According to r2SCAN with HSE06 band edges, an oxygen self-interstitial (Oᵢ) in Na₄MgTeO₆ (space group C2, monoclinic) (in the growth that favours it most) has a formation energy at the VBM for charge state +2 of 1.65 eV, a formation energy at the VBM for charge state +1 of 1.23 eV, a formation energy at the VBM for charge state 0 of 2.71 eV, a formation energy at the VBM for charge state -1 of 7.56 eV and a formation energy at the VBM for charge state -2 of 12.31 eV.
At the r2SCAN with HSE06 band edges level, Te vacancy in ScAlTeO6 (space group P-31c) (in the growth that favours it most) (remark: further charges may be stable) shows a formation energy (EF = Eg/2) of 9.86 eV.
According to r²SCAN, Sr₂CuMnO₃S (space group P4/nmm, tetragonal) has a nearest-neighbour Mn–O distance of 1.94 Å, a nearest-neighbour Cu–S distance of 2.39 Å and a nearest-neighbour Sr–O distance of 2.45 Å.
At the r2SCAN with HSE06 band edges level, Cu on Y's site in YCuSe2 (space group C2/m) (remark: further charges may be stable) shows a number of unpaired electrons (q = -1) of 1 and a number of unpaired electrons (q = -2) of 0.00.